First-principles data

| formula | symmetry | case | functional | remark | result |
|---|---|---|---|---|---|
| tetragonal rutile SnO₂ | - | substitutional Se impurity at the O site (Se_O), neutral, Se relaxed off the site, 1e20 defects/cm³, averaged over directions | HSE06 (partly with r2SCAN force constants) + T-matrix and Boltzmann transport | the same calculation in r2SCAN missed its lab check | relative reduction in κ_ph (300 K) 31 %; extra thermal resistivity at T = 300 K 9.5 m K/kW |
| beta-Si₃N₄ | - | substitutional P impurity at the Si site (P_Si), charge -3, P relaxed off the site, like an interstitial beside a vacancy, no free-carrier scattering, 1e20 defects/cm³, averaged over directions | r2SCAN + T-matrix and Boltzmann transport | this method missed its lab check on dopants that give free carriers; the defect's scattering is probably a little low; may not be converged in the phonon mesh; this method makes the pure crystal's conductivity far too high; a defect's relative effect may be much too large | relative reduction in κ_ph (300 K) 59 % |
| alpha-Al₂O₃ | R3̄c | substitutional Ta impurity at the Al site (Ta_Al), neutral, 2 unpaired electrons, 1e20 defects/cm³, averaged over directions | r2SCAN + T-matrix and Boltzmann transport | this method missed its lab check; leaves out scattering by the defect's spin or reorientation; may not be converged in the phonon mesh | relative reduction in κ_ph (300 K) 39 %; extra thermal resistivity at T = 300 K 16 m K/kW |
| 4H-SiC | - | F interstitial defect (Fᵢ), 4H polytype, charge +1, no free-carrier scattering, 1e20 defects/cm³, averaged over directions | r2SCAN + T-matrix and Boltzmann transport | this method missed its lab check on dopants that give free carriers; the defect's scattering is probably a little low; rough, as an atom is too loosely held to be harmonic | relative reduction in κ_ph (300 K) 42 %; extra thermal resistivity at T = 300 K 1.7 m K/kW |
| monoclinic Ga₂O₃ | - | substitutional Ni impurity at the Ga site (Ni_Ga), octahedral Ga site, charge +1, no free-carrier scattering, 1e20 defects/cm³, averaged over directions | r2SCAN + T-matrix and Boltzmann transport | this method missed its lab check on dopants that give free carriers; the defect's scattering is probably a little low; the change in the bonds probably reaches beyond the atoms calculated; probably a little high, from the phonon mesh | relative reduction in κ_ph (300 K) 6.4 %; extra thermal resistivity at T = 300 K 3.6 m K/kW |